Simulation summary

With ωB97X-D3(BJ), we obtain for gaseous AlMe3(PMe3)⁺ (doublet, cation of: trimethyl(trimethylphosphine)aluminium) a Hirshfeld partial charge on aluminum of 0.47 e, a least positive Hirshfeld group charge among the methyl ligands of -0.13 e, a maximum Hirshfeld charge on a single methyl ligand of 0.24 e, a Hirshfeld charge on the trimethylphosphine ligand of 0.55 e, a Hirshfeld spin density on Al of 0.12 and a lowest spin population on any one methyl ligand from Hirshfeld analysis of 0.04.
With ωB97M-V//ωB97X-D3(BJ), we obtain for the gas-phase dissociation BH3(OMe2)⁺ → BH3 + Me2O⁺ (remark: not checked against measurements) a dissociation energy (T = 0 K) of 1.60 eV.
With PBEsol ΔSCF on r2SCAN+rVV10 geometries, we obtain for a C atom (in C2H4; bonded to 2 H and C, and to Si of the surface) of reacted C2H4 (inserted into a surface Si-N bond) on amorphous Si₃N₄ with NH₂ and NH surface densities of 4.3 and 4.3 nm⁻², respectively (coverage 0.86 × 10¹⁴ cm⁻²) (remark: its lab check passed, but had no case like this; one small patch, and a learned potential made the glass; the surface is metastable, as it has a lower form; other products may be lower) a C 1s core-electron binding energy (CEBE) from the adsorbate-free substrate's vacuum level on a scale anchored to one measured line of 288.00 eV.
With HSE06 on r2SCAN geometries, we obtain for an In atom (neighbours O at 2.13, 2.17, 2.23, 2.25, 2.27 and 2.29 Å; nearest metal Ga at 3.16 Å; 5.07 Å from the defect) at an O vacancy (charge +1; the missing O was bonded to 1 In, 2 Ga and 1 Zn; nearest metals In at 2.0 Å, Ga at 2.0 Å, Zn at 2.5 Å, Ga at 2.5 Å and Ga at 3.5 Å) in amorphous indium gallium zinc oxide with an atomic ratio of In:Ga:Zn = 3:2:1 (remark: a learned potential made the glass; this form is never the stable one in HSE06) an integrated s spin density within the atom's PAW sphere of 0.001 electrons, an on-site p spin magnetisation within the PAW radius of 0.000 electrons and a d contribution to the atomic spin moment inside the PAW sphere of 0.000 electrons.
With ωB97M-V/C-PCM//B3LYP-D4, we obtain for HF + SiF₃(SiH₃) → SiF₄ + SiH₄ (in water) (1 M in pure H2O, no dissociation, no explicit solvent waters) (remark: checked against only a few measurements) a reaction Gibbs energy ΔrG at 25 °C of -133.7 kJ mol⁻¹.
Calculations on the reaction Ru(PhEt)(chd)* → Ru(cyclo[C(CH2CH2)CHCHCHCHCH])(chd)* + H* on Ru(10-15) (PhEt: ethylbenzene, chd: 1,3-cyclohexadiene) with harmonic transition-state theory on r2SCAN+rVV10//rev-vdW-DF2 (remark: the same calculation in rev-vdW-DF2 missed its lab check on barriers) yield a log10 of the probability of reaction per surface impingement from the gas at 300 °C of 0.0.
Calculations on an F atom (bonded to C, and to Ti of the surface; one of 2 alike) of intact adsorbed hexafluorobutadiene on TiN(100) (clean surface) (coverage 0.86 × 10¹⁴ cm⁻²) with RPBE ΔSCF on r2SCAN+rVV10 geometries (remark: not checked against measurements; partly dissociated, with a bond stretched by over 18%; at best metastable, as a reacted form is lower) yield a F 1s XPS chemical shift from F in the 1.31 Å F–C bond of gas-phase C₄F₆ (work function of the adsorbate-free surface added) of -6.61 eV.
Calculations on a substitutional As dopant next to a substitutional N dopant in diamond cubic silicon (Fd-3m, No. 227) (charge 0, atom: Si with 1 N at 1.83 Å and 3 Si at 2.35 to 2.43 Å, 1.8 Å from the defect) with PBEsol ΔSCF on r2SCAN geometries (remark: such values missed their lab check; one k-point can split like atoms by about 0.3 eV; the frozen core may make Si's shifts 10 to 20% too large) yield a ΔBE(Si 2p) vs. defect-free bulk of 0.84 eV.
Calculations on the conversion of adsorbed WCl₆ and adsorbed SiCl₃ into adsorbed WCl₅ and adsorbed SiCl₄ on Si-terminated tetragonal WSi₂(112) with harmonic transition-state theory on r2SCAN+rVV10//rev-vdW-DF2 (remark: the same calculation in rev-vdW-DF2 missed its lab check on barriers; a lower path, on which other bonds change too, may exist; a much lower path may exist; DFT didn't follow the whole path; further bonds break past the saddle) yield a log10 of the forward rate constant in site⁻¹ s⁻¹ at 200 °C and unit coverages of -17.9, a log10 of the forward rate constant in site⁻¹ s⁻¹ at 300 °C and unit coverages of -12.7, a log10 of the forward rate constant in site⁻¹ s⁻¹ at 400 °C and unit coverages of -9.0 and a log₁₀(k_−1/s⁻¹), reverse step, per site with θ = 1 for each reacting adsorbate, T = 300 °C of -12.1.
Calculations on Pd₅CdAs (P4/mmm, No. 123) (r²SCAN geometry) with r2SCAN + Boltzmann transport with a constant mean free path (remark: not checked against measurements) yield a transverse orbital magnetoresistance ratio averaged over three axes for field times mean free path of 100 T nm of 1.5 %, a transverse orbital magnetoresistance ratio averaged over three axes for field times mean free path of 1000 T nm of 41 %, a longitudinal orbital MR ratio [ρ(B) − ρ(0)]/ρ(0) at Bℓ = 100 T nm, three-axis mean of 0.57 % and a longitudinal orbital MR ratio [ρ(B) − ρ(0)]/ρ(0) at Bℓ = 1000 T nm, three-axis mean of 12 %.
With harmonic transition-state theory on rev-vdW-DF2, we obtain for the reaction Rh(acac)(CO)2* → Rh(CH3C(O)CHC(CH2)O)(CO)2* + H* on Rh(111) precovered with 5.7 NH per nm² (1.57 nm² cell, acac: acetylacetonate) (remark: this method missed its lab check on clean surfaces' barriers; the barrier may be too high, as the path starts above the reactants' lowest state; may be too fast, as any rise to the separated fragments isn't counted) a log10 kf(200 °C) in s⁻¹ of 5.4, a log10 kf(300 °C) in s⁻¹ of 6.5, a log10 kf(400 °C) in s⁻¹ of 7.2 and a log10(reaction probability per collision from the gas) at 300 °C, site blocking by the layer ignored of 0.0.
With transition-state theory on rev-vdW-DF2//r2SCAN+rVV10, we obtain for MoOF4 adsorbed on a full inhibitor layer of aniline (bound by aniline → C6H6N* + ½ H2; 2.6 per nm²), less one molecule per cell, on bare Mo(110) (1.54 nm² cell) (remark: not checked against measurements; with estimated vibrations) an Arrhenius activation energy Ea,des for desorption of the intact molecule, T = 400 °C of 4.13 eV, a log10 of the molecular desorption rate constant in s⁻¹ at 250 °C of -22.7, a log10 of the molecular desorption rate constant in s⁻¹ at 400 °C of -13.8 and a log10 of the molecular desorption rate constant in s⁻¹ at 550 °C of -8.1.
With harmonic transition-state theory on rev-vdW-DF2, we obtain for the reaction Ni(dmap)2* → Ni(CH3N(CH3)CHCH(CH3)O)(dmap)* + H* on Si-terminated NiSi2(111) (dmap: 1-dimethylamino-2-propoxide) (remark: this method missed its lab check on barriers) a log10 kf(200 °C) in s⁻¹ of -6.4, a log10 kf(300 °C) in s⁻¹ of -3.0, a log10 kf(400 °C) in s⁻¹ of -0.6, a log₁₀(k_−1/s⁻¹), reverse step, per site with θ = 1 for each reacting adsorbate, T = 300 °C of -17.3 and a log10 of the probability of reaction per surface impingement from the gas at 300 °C of -9.0.
With r2SCAN+rVV10, we obtain for a gain peak (mostly the antisymmetric C-H stretch of CH3 bonded to Si) in the infrared difference spectrum (after less before, reacting groups only, field normal to the surface, 20 cm-1 line width) of the step O-H* + SiMe3(NMe2) → O-SiMe3* + HNMe2 on In₂O₃(111) (bixbyite, hydroxylated, 3.4 bridging OH/nm²) (lateral cell size 1.8 nm²) (remark: not checked against measurements; noisy force constants; the product may have lower forms) an integrated absorption intensity A gained per cell, as for one IR line of equal height of 21 km/mol.
Calculations on a full inhibitor layer of butanethiol (bound by BuSH → C4H9S* + H*) on clean TiSi₂(001) with the C54 structure (inhibitor coverage 5.1 nm⁻² (molecules), 1.57 nm² cell) with rev-vdW-DF2//r2SCAN+rVV10 (remark: r2SCAN+rVV10 missed its lab check on layers' densities and losses; the slab has a lower form) yield a mean reaction energy per molecule of -1.82 eV and an adsorption reaction energy of the weakest-bound molecule in the layer (negative = exothermic) of -1.34 eV.
With r2SCAN+rVV10, we obtain for one triplet O2 molecule in silicon oxycarbide (amorphous, 9 at% C, 0 at% H, model formula Si₄₂C₁₀O₆₄) (most favorable site in one cell, center to nearest glass atom 3.04 Å before insertion, shortest contact after insertion 3.07 Å for O–O, no thermal motion) (remark: the glass is a bond-switching model; the search can miss sites where the gas takes an electron or reacts) a highest harmonic vibrational wavenumber of the guest in the rigid glass of 1630 cm^-1, a harmonic wavenumber ν̃ of the 2nd highest guest mode in a rigid glass matrix of 110 cm^-1, a harmonic vibrational frequency of the guest's 3rd highest mode with the glass atoms frozen of 80 cm^-1, a harmonic wavenumber ν̃ of the 4th highest guest mode in a rigid glass matrix of 60 cm^-1 and a harmonic wavenumber ν̃ of the 5th highest guest mode in a rigid glass matrix of 40 cm^-1.
With ωB97M-V//ωB97X-D3(BJ), we obtain for the gas-phase dissociation ZnCl2(py)⁺ → ZnCl(py) + Cl⁺ (py: pyridine) (remark: not checked against measurements) a dissociation energy (T = 0 K) of 8.21 eV.
With scalar-relativistic r2SCAN, we obtain for a pair of neutral As and Kr atoms in vacuum (lowest electronic state found, head-on collision, vs. center-of-mass energy) (remark: not checked against measurements) a minimum approach distance at an energy of 1000 eV of 0.613 Å and a minimum approach distance at an energy of 3000 eV of 0.4272 Å.
With r2SCAN meta-GGA, we obtain for an added Al atom in hydrogenated amorphous silicon carbide with 42% H (SiC:H) (charge 0 e, most stable site in each amorphous cell, cell-averaged) (remark: the glass is a bond-switching model) a total spin magnetic moment of 1 μB.
With transition-state theory on ωB97M(2)//PBE0-D3(BJ), we obtain for the gas-phase reaction AsH2(CF3) → AsH + CHF3 (remark: not checked against measurements; the products need a change of spin) a decadic logarithm of k∞ in s⁻¹ at a temperature of 200 °C of -14.6, a decadic logarithm of k∞ in s⁻¹ at a temperature of 300 °C of -9.7 and a decadic logarithm of k∞ in s⁻¹ at a temperature of 400 °C of -6.2.
Calculations on an isolated pair of neutral La and W atoms (lowest electronic state found, the interaction energy over the bare nuclei's repulsion) with scalar-relativistic r2SCAN (remark: not checked against measurements; r2SCAN's free La atom has a configuration that isn't the lowest in CCSD(T); lacks spin-orbit coupling, which matters here) yield a φ(r = 1.8 Å) of 9.81e-05, a φ(r = 2 Å) of -5.59e-05 and a φ(r = 2.2 Å) of -0.000107.
Calculations on a surface Si atom (bonded to H, 4 Ni and Si; 0.1 Å below the adsorbate-free surface's top heavy atom) beside intact adsorbed SiH3Cl on clean (010) face of orthorhombic NiSi (Pnma, shortest axis b) (coverage 0.89 × 10¹⁴ cm⁻²) with RPBE ΔSCF on r2SCAN+rVV10 geometries (remark: its lab check passed, but had no case like this; the thin slab distorts; the surface is metastable, as it has a lower form; partly dissociated, with a bond stretched by over 18%; at best metastable, as a reacted form is lower) yield a Si 2p3/2 core-level binding energy relative to EF (calibrated against one experimental peak) of 99.68 eV and a Si 2p3/2 BE shift from the substrate signal of 0.00 eV.
Calculations on a copper film strained to the in-plane lattice constant of bare MgO(100) with rev-vdW-DF2 (remark: the same calculation in r2SCAN+rVV10 missed its lab check on wetting) yield an energy change per atom on transferring metal from its unstrained bulk to monolayer 1 (negative when it wets) of 1.56 eV, a formation energy per atom of monolayer 2 relative to the unstrained bulk metal of -0.26 eV, a formation energy per atom of monolayer 3 relative to the unstrained bulk metal of 0.14 eV, an areal energy cost of depositing the first monolayer from the bulk metal (negative if favorable) of 2.84 J/m² and an energy released per atom on forming the first monolayer from free gas-phase atoms (positive if exothermic) of 2.04 eV.
Calculations on a single Cu-for-Si substitution in the terminating Si plane of IrSi(011) (unit cell with b < a < c) with BEEF-vdW on rescaled rev-vdW-DF2 geometries (remark: the same calculation in rev-vdW-DF2 missed its lab check on pure metals) yield a substitution energy of Cu for Si relative to bulk Cu and bulk Si of 1.68 eV and a segregation energy E_seg with respect to the same type of site at a depth of 4.5 Å (negative if this site is favoured) of -0.83 eV.